Al substituting for Ru at the Σ7 (321)[-111] symmetric tilt grain boundary in CsCl-type RuAl (substituting for Ru 2.2 Å from the boundary plane, one antisite atom per 1.00 nm²) was studied in r2SCAN meta-GGA (remark: not checked against measurements), where its segregation energy from a substitutional site in bulk RuAl (negative if bound) equals -0.30 eV.